Calculated properties

## indium antimonide in Cmcm, +1% equibiaxial strain in (100)
HSE06 results
density of states within about 0.4 eV of the Fermi level: 0.327 states/eV per atom

## Sc3As2Se in P-3m1, same cell size and shape as Sc3As2S
PET-MAD-S 1.6 (machine-learned potential) results
elastic constant C44: 76.36 GPa
Poisson's ratio (Hill average): 0.242
longitudinal speed of sound in a polycrystal: 5.878 km/s
transverse speed of sound in a polycrystal: 3.429 km/s
elastic Debye temperature: 420.1 K